Computed values

- trigonal BaZn2(PO4)2 (space group P321): r²SCAN calculated density 3.85 g/cc, formation energy ΔEcp relative to the most competing phases 13 meV atom⁻¹, cohesive energy per atom 5.15 eV atom⁻¹
- rhombohedral ThPa2Hf2P5 (space group R3m): r²SCAN bulk modulus B 136 GPa
- tetragonal LiNiOF (space group P4/nmm): r²SCAN+U calculated density 4.79 g/cc, formation energy ΔEcp relative to the most competing phases 29 meV atom⁻¹
- monoclinic HfTiMn4Rh6 (space group C2/m), transition: Curie: PBE energy of the spin-disordered state relative to the magnetically ordered state 45 meV per spin, fraction of the local moment magnitude retained in the spin-disordered state 100 %, change in pressure from ordered to disordered local moments -0.2 GPa